{"compound": "Mn2KSbSe", "space_group": "Cmcm", "method": "r2SCAN+rVV10", "electron band mass [m₀]": 1.28}
{"compound": "BiSI", "space_group": "C2/m", "method": "DFT (r2SCAN)", "electron band mass [m₀]": 0.29}
{"compound": "SbAsO3", "space_group": "R3m", "method": "DFT (r2SCAN)", "electron band mass [m₀]": 0.50}
{"compound": "strontium zinc oxide SrZn3O4", "space_group": "I-42m", "method": "DFT (r2SCAN)", "electron band mass [m₀]": 0.28}
{"compound": "Ba2CdWO6", "space_group": "C2/m", "method": "DFT (r2SCAN)", "electron band mass [m₀]": 2.02}
{"compound": "RbICl2", "space_group": "R-3m", "system": "carriers: both", "method": "HSE06 with spin-orbit coupling where it matters", "electron band mass [m₀]": 1.02}
{"compound": "lead bromide PbBr2", "space_group": "P-3m1", "method": "DFT (r2SCAN)", "electron band mass [m₀]": 0.45}
{"compound": "PbAs2O6", "space_group": "P-31m", "method": "DFT (r2SCAN)", "electron band mass [m₀]": 0.39}
{"compound": "LiSbTeO6", "space_group": "R3", "method": "DFT (r2SCAN)", "electron band mass [m₀]": 0.53}
{"compound": "sulvanite-type TaCu3S4", "space_group": "P-43m", "method": "DFT (r2SCAN)", "electron band mass [m₀]": 1.26}
{"compound": "MgZn3O4", "space_group": "P3m1", "method": "DFT (r2SCAN)", "electron band mass [m₀]": 0.26}
{"compound": "HgCu2SiSe4", "space_group": "I-42m", "method": "DFT (r2SCAN)", "electron band mass [m₀]": 0.08}
{"compound": "ZrMo2O8", "space_group": "C2/m", "method": "r2SCAN+rVV10", "electron band mass [m₀]": 1.09}
{"compound": "cesium lead niobium oxide CsPb2Nb3O10", "space_group": "P4/mmm", "method": "DFT (r2SCAN)", "electron band mass [m₀]": 0.47}
{"compound": "chalcopyrite MgSiAs2", "space_group": "I-42d", "method": "DFT (r2SCAN)", "electron band mass [m₀]": 0.36}
{"compound": "thallium silver selenide TlAgSe", "space_group": "Pnma", "method": "r2SCAN+rVV10", "electron band mass [m₀]": 0.26}